DFT results

crystal; system; method; remark; result
N at the asymmetric 104° grain boundary (2 -3 5)/(-1 0 -1) in MnP-type NiSi; lowest arrangement found, 3.16 solute atoms per nm²; PBEsol + Landauer transport; "the same calculation in r2SCAN missed its lab check on pure metals' clean boundaries; the solute changed the boundary's structure; a lower structure may exist; may depend on the cell's size; may not be converged"; "excess specific resistance relative to the clean boundary 0.51 fΩ m²; resistance–area product (RA) 2.36 fΩ m²; mean reflection coefficient for electrons arriving from the (2 -3 5) grain 57.3 %; mean reflection coefficient for electrons arriving from the (-1 0 -1) grain 60.5 %; specific Landauer conductance (per unit area) 0.2495 ×10¹⁵ S/m²"
Mg at the [1-10]-tilt Σ11 (113) symmetric grain boundary in fcc Ir; substituting for Ir, 2.72 solute atoms per nm²; r2SCAN + Landauer transport; "this method missed its lab check on pure metals' clean boundaries; may not be converged"; "excess specific resistance relative to the clean boundary 0.323 fΩ m²; resistance–area product (RA) 0.607 fΩ m²; ⟨R⟩, average electron reflection probability 55.3 %; specific Landauer conductance (per unit area) 0.9106 ×10¹⁵ S/m²"
Si at the symmetric (10-11)[1-210] tilt GB in Ru (hcp); substituting for Ru, 7.6 solute atoms per nm²; r2SCAN + Landauer transport; "this method missed its lab check on pure metals' clean boundaries; may not be converged"; "excess specific resistance relative to the clean boundary 0.302 fΩ m²; resistance–area product (RA) 0.587 fΩ m²; ⟨R⟩, average electron reflection probability 48.8 %; specific Landauer conductance (per unit area) 0.8315 ×10¹⁵ S/m²"
fcc Cu Σ5(001) twist GB with H solute; interstitial, 1.56 solute atoms per nm²; r2SCAN + Landauer transport; "this method missed its lab check on pure metals' clean boundaries; may not be converged"; "excess specific resistance relative to the clean boundary 0.036 fΩ m²; resistance–area product (RA) 0.194 fΩ m²; ⟨R⟩, average electron reflection probability 17.7 %; specific Landauer conductance (per unit area) 0.9114 ×10¹⁵ S/m²"
Cl-on-Ru substitutional defect at a CsCl-type RuAl Σ5 (310)[001] symmetric tilt CSL boundary; 3.55 solute atoms per nm²; PBEsol + Landauer transport; the same calculation in r2SCAN missed its lab check on pure metals' clean boundaries; "excess specific resistance relative to the clean boundary 0 fΩ m²; resistance–area product (RA) 2.23 fΩ m²; ⟨R⟩, average electron reflection probability 74.6 %; specific Landauer conductance (per unit area) 0.3340 ×10¹⁵ S/m²"
interstitial O at the (112)[1-10] symmetric tilt grain boundary in C11b MoSi2; 2.44 solute atoms per nm²; r2SCAN + Landauer transport; "this method missed its lab check on pure metals' clean boundaries; may not be converged; sensitive to the cell, as the crystal has few channels"; "excess specific resistance relative to the clean boundary 3.1 fΩ m²; resistance–area product (RA) 17.9 fΩ m²; ⟨R⟩, average electron reflection probability 70.0 %; specific Landauer conductance (per unit area) 0.03903 ×10¹⁵ S/m²"
Cl on Ti sites of the (101) twin boundary in the C54 polymorph of TiSi2; 1.24 solute atoms per nm², with a the shortest axis and c the longest; r2SCAN + Landauer transport; "this method missed its lab check on pure metals' clean boundaries; may not be converged"; "excess specific resistance relative to the clean boundary 0.598 fΩ m²; resistance–area product (RA) 1.58 fΩ m²; ⟨R⟩, average electron reflection probability 50.4 %; specific Landauer conductance (per unit area) 0.3190 ×10¹⁵ S/m²"
bcc-Mo Σ11[1-10](113) STGB with Si impurities; substituting for Mo, 1.01 solute atoms per nm²; r2SCAN + Landauer transport; "this method missed its lab check on pure metals' clean boundaries; may not be converged"; "excess specific resistance relative to the clean boundary 0.022 fΩ m²; resistance–area product (RA) 0.879 fΩ m²; ⟨R⟩, average electron reflection probability 51.7 %; specific Landauer conductance (per unit area) 0.5884 ×10¹⁵ S/m²"